{"formula": "PtFrCl5F", "sg": "Cm", "xc": "HSE06", "remark": "doubtful: the cell and its end members may not have kept one structure", "FrPtF6–FrPtCl6 mixing energy (R-3m endmembers as reference) [meV atom⁻¹]": -5.601}